First-principles data

When Ca$_{2}$ZnWO$_{6}$ [I4/m] is calculated with HISS+SOC (remark: doubtful), the average electron effective mass is 2.13 mₑ.
When BaMgTl$_{2}$Cl$_{6}$ [R$\bar{3}$] is calculated with DFT-HSE06 (remark: doubtful), the average electron effective mass is 0.80 mₑ.
When BaSrPF [P4/nmm] is calculated with EV93, the average electron effective mass is 0.74 mₑ.
We ran r2SCAN+D3(BJ)-ATM on CsRbZnSe [F$\bar{4}$3m] and found that its average electron effective mass is 0.36 mₑ.
We ran rVV10 on HfZrPtS$_{6}$ [P3m1] and found that its average electron effective mass is 0.65 mₑ.
When AgAuBi$_{2}$O$_{4}$ [C2/m] is calculated with DFT-PBEsol, the average electron effective mass is 0.29 mₑ.
When PtSe$_{6}$Br$_{2}$ [P$\bar{1}$] is calculated with optB88-vdW, the average electron effective mass is 0.82 mₑ.
When ordered Sn$_{0.5}$Ge$_{0.25}$Si$_{0.25}$ [R3m] is calculated with TASK, the average electron effective mass is 0.03 mₑ.
We ran DFT-PBEsol on yttrium tantalate [I4$_{1}$/amd] and found that its average electron effective mass is 0.59 mₑ.
We ran v2-sregTM on ordered Mg$_{1.5}$Zn$_{0.5}$GeO$_{4}$ [R$\bar{3}$m] and found that its average electron effective mass is 0.31 mₑ.
When In$_{2}$Al$_{3}$GaP$_{6}$ [P1] is calculated with r2SCAN+D3(BJ)-ATM, the average electron effective mass is 0.35 mₑ.
When ordered Li$_{0.5}$K$_{0.5}$AlS$_{2}$ [I$\bar{4}$] is calculated with vdW-DF-cx, the average electron effective mass is 0.37 mₑ.
When Cu$_{2}$MgTiS$_{2}$Se$_{2}$ [Fmm2] is calculated with r2SCAN+rVV10, the average electron effective mass is 0.78 mₑ.
We ran OFR2 on SrGe$_{4}$Se$_{5}$ [Immm] and found that its average electron effective mass is 0.14 mₑ.
We ran r2SCAN+D3(BJ) on ordered Na$_{0.5}$Li$_{0.5}$InO$_{2}$ [I$\bar{4}$] and found that its average electron effective mass is 0.33 mₑ.
We ran DFT-r2SCAN on MgCu2SiS3Se [Cm] and found that its average electron effective mass is 0.25 mₑ.
We ran DFT-HSE06 on ordered PbS$_{0.25}$Se$_{0.5}$Te$_{0.25}$ [R3m] (remark: doubtful) and found that its average electron effective mass is 0.15 mₑ.
When CsHTe3 [P21] is calculated with DFT-r2SCAN (remark: doubtful), the average electron effective mass is 0.58 mₑ.
When Al$_{3}$NP$_{2}$ [P6$_{3}$mc] is calculated with DFT-r2SCAN, the average electron effective mass is 0.21 mₑ.
We ran TASK on Na$_{2}$RuZnC$_{6}$N$_{6}$ [Fm$\bar{3}$m] and found that its average electron effective mass is 1.31 mₑ.
When Rb$_{4}$AuI$_{2}$Cl [P2/m] is calculated with DFT-PBEsol (remark: doubtful), the average electron effective mass is 0.74 mₑ.
When NiGeO$_{3}$ [R3c] is calculated with DFT-r2SCAN (remark: not the ground state), the average electron effective mass is 0.32 mₑ.
When ordered Bi$_{2}$S$_{2.5}$Te$_{0.5}$ [C2/m] is calculated with TM (remark: doubtful), the average electron effective mass is 0.18 mₑ.
When KLiZnO$_{2}$ [P3m1] is calculated with TM, the average electron effective mass is 0.31 mₑ.
When RbYSeTe [R3m] is calculated with MS2, the average electron effective mass is 0.53 mₑ.
When ordered Na$_{0.5}$Li$_{1.5}$SrTe$_{2}$ [Cm] is calculated with DFT (LDA) (remark: doubtful), the average electron effective mass is 0.65 mₑ.
We ran DFT-HSE06 on Ga3AlN2P2 [Cmm2] and found that its average electron effective mass is 0.16 mₑ.
When RbKSe [P4/nmm] is calculated with DFT-PBEsol, the average electron effective mass is 0.27 mₑ.
When ordered Rb$_{0.5}$Na$_{0.5}$InBr$_{2}$ [P2/m] is calculated with DFT-r2SCAN (remark: doubtful), the average electron effective mass is 0.43 mₑ.
When KNaCdS$_{2}$ [I$\bar{4}$m2] is calculated with DFT-r2SCAN, the average electron effective mass is 0.27 mₑ.
We ran DFT-r2SCAN on ordered Mg$_{0.25}$Cd$_{0.25}$Zn$_{0.5}$Te [P3m1] and found that its average electron effective mass is 0.13 mₑ.
When Ba2CaGeTe4 [P2/m] is calculated with DFT (LDA) (remark: doubtful), the average electron effective mass is 0.39 mₑ.